Simulation summary

With r2SCAN+rVV10, we obtain for the reaction MoCl4* + H2 → MoHCl3* + HCl on hydroxylated monoclinic ZrO2(-111), with 4.5 bridging OH per nm², carrying the product of MoCl5 → MoCl4* + Cl* (surface cell area 1.33 nm²) (remark: an unconfirmed saddle; the precursor's own reaction is doubtful; the reference surface relaxed to a lower form) a Bader charge on the reacting Zr atom in the transition state of 2.66 e, a Bader charge on the reacting Mo atom in the transition state of 2.20 e and a Bader charge on the reacting Cl atom in the transition state of -0.56 e.